First-principles data

rhombohedral CuAlO2(01-12) with a tetragonal MoSi2(001) overlayer was studied in r²SCAN+rVV10 with HSE06 band edges (remark: this method failed a lab check: a barrier's change between two metals on one substrate), where its barrier height ΦBn equals 1.71 eV and its barrier height ΦBp equals 1.78 eV.